Calculated properties

crystal	symmetry	theory	result
ScCu2YTe4	P2/m	r2SCAN+rVV10	valence-band separation E_v1 − E_v2 0.08 eV
CaBaTl2Cl6	P2_1/c	r2SCAN+rVV10	ΔE_hull 58 meV per atom; E_coh per atom 3.89 eV/atom; crystal density 4.26 g/cm³; heat of formation with spin-orbit effects included -2.153 eV/atom
ScCu6In6	Immm	DFT-r2SCAN	CIELAB lightness 83; CIELAB a* -1; b* coordinate in CIELAB colour space -5; metric chroma C*_ab 5
Ba3BiSb2O9	P-3m1	DFT-r2SCAN	5s-projected electron count per Sb site in the occupied bands 0.9; normalized first moment of the occupied Sb 5s projected density of states about E_F -9.01 eV; 5p-projected electron count per Sb site in the occupied bands 1.1; normalized first moment of the occupied Sb 5p projected density of states about E_F -6.93 eV; 2p-projected electron count per O site in the occupied bands 5.1; normalized first moment of the occupied O 2p projected density of states about E_F -4.72 eV